Simulation summary

| compound | case | functional | average QTAIM atomic charge of Ce [e] | average QTAIM atomic charge of Hf [e] | average QTAIM atomic charge of Zr [e] | average QTAIM atomic charge of O [e] |
|---|---|---|---|---|---|---|
| Ce-doped m-Hf0.5Zr0.5O2 (P21/c), 6.25 cat% Ce | coherent with the (001) plane of the polar phase at -3% biaxial strain, in its own most stable orientation, one SQS supercell (Hf15Zr15Ce2O64) | r2SCAN+rVV10 | 2.40 | 2.71 | 2.67 | -1.34 |